First-principles data

silver at a Σ7 (321)[-111] symmetrical tilt grain boundary in face-centered cubic iridium, substituting for Ir, 3.62 solute atoms per nm² by r2SCAN (remark: the solute changed the boundary's structure) -> shortest Ag-Ir distance 2.77 Å, Bader charge of the Ag solute 0.25 e, expansion normal to the boundary, relative to the clean one 0.20 Å